Calculations on In2AlNAs2 (P3m1, #156) (on the lattice of In2AlNSb2) with PBEsol (remark: without LO-TO splitting) yield a highest optical phonon frequency at Γ of 589 cm⁻¹. Calculations on Sn7S5Se2 (R-3m, #166) (on the lattice of Pb7S5Se2) with PET-OMAD-S (machine-learned potential) (remark: without LO-TO splitting) yield a highest optical phonon frequency at Γ of 193 cm⁻¹. Calculations on Ti3TaAl4 (C2/m) with PBEsol yield a near-Fermi-level density of states (DOS, window half-width ≈ 0.2 eV) of 0.737 states/eV per atom, a Hill shear modulus of 77.15 GPa, a VRH-averaged elastic modulus E of 193.8 GPa, a Poisson's ratio from the Hill-averaged bulk and shear moduli of 0.256, a longitudinal sound speed in the polycrystalline material of 6.448 km/s and an isotropic aggregate V_S of 3.694 km/s. With PBEsol, we obtain for Tl3In2Cl2Br3 (Cm) (-1.2% biaxial strain in the (001) plane) a lowest zone-center optical phonon frequency (negative if imaginary) of 26.43 cm⁻¹. Calculations on Ni2Ga2Sn (P-3m1) with CHGNet 0.3.0 (machine-learned potential) (remark: without LO-TO splitting) yield a highest optical phonon frequency at Γ of 190 cm⁻¹. With HSE06+D3(BJ), we obtain for In2Ga2S3Se (R3m, #160) a computed E_g^dir of 1.689 eV, a harmonic average of the effective mass of holes over crystal directions of 0.377 m0, a Hill shear modulus of 21.34 GPa, a VRH-averaged elastic modulus E of 53.76 GPa, a C11 of 94.68 GPa and a C12 of 30.72 GPa. Calculations on HfNb2C2 (Immm, #71) with HSE06 yield a near-Fermi-level density of states (DOS, window half-width ≈ 0.2 eV) of 0.230 states/eV per atom. With HSE06, we obtain for Na3Ag2AuCl6 (C2/m, #12) a computed electronic band gap of 4.54 eV. Calculations on Rb2HgF5 (P4/mmm, #123) (on the lattice of Cs2HgF5) with r2SCAN yield a near-Fermi-level density of states (DOS, window half-width ≈ 0.2 eV) of 0.763 states/eV per atom. Calculations on Au3VSSe3 (R3m, #160) with LDA (remark: without LO-TO splitting) yield a highest optical phonon frequency at Γ of 370 cm⁻¹. With LDA, we obtain for Pb2HgSn2S5 (R-3m, #166) (remark: doubtful: it includes the strain energy of another functional's geometry) a heat of formation of -0.45 eV atom⁻¹. Calculations on AuBO2 (Cc, #9) with r2SCAN yield a lowest zone-center optical phonon frequency (negative if imaginary) of 78.22 cm⁻¹, a mean high-frequency relative permittivity of 4.180 and a directionally averaged long-wavelength refractive index of 2.045. Calculations on TiRh5 (Cmmm) with HISS (remark: without LO-TO splitting) yield a highest optical phonon frequency at Γ of 277 cm⁻¹. Calculations on Sn4PbSe5 (I4/m, #87) (at 8 GPa) with SOGGA yield a lowest zone-center optical phonon frequency (negative if imaginary) of 37.79 cm⁻¹. With r2SCAN, we obtain for WO3 (P-421m) (-0.75% biaxial strain in the (100) plane) (remark: without LO-TO splitting) a highest optical phonon frequency at Γ of 1047 cm⁻¹. With HISS, we obtain for Cs2Na2TiTe4 (C222, #21) a computed electronic band gap of 2.32 eV.